DFT results

Crystal & Case & Theory & Remark & Result \\
\hline
Se-doped 3C-SiC (F-43m) with 6.25% of the C sites substituted (3.0×10²¹ cm⁻³) & periodic charge-neutral doping, pristine r2SCAN lattice constants, SOC not included & LAK on r2SCAN geometries & not checked against measurements; the Fermi level is uncertain & Fermi level relative to the conduction band minimum 1.047 eV \\
scandium at the coincidence-lattice interface of copper (111) with the nitrogen-terminated (111) face of TiN & solute coverage 1 atom per 0.66 nm², 4:3 coincidence cell, 30° rotation, TiN strained -2.4% and -2.4% & r²SCAN & this method missed its lab check; an idealized interface, with no sites tried inside the TiN; the two sides sheared, so it depends on the coverage & Rice-Wang ΔW_sep per solute, solute retained on the cleaved Cu surface (< 0 embrittling) 1.91 eV; solute-induced change in work of separation, with the solute on the Cu side after fracture 0.46 J m-2 \\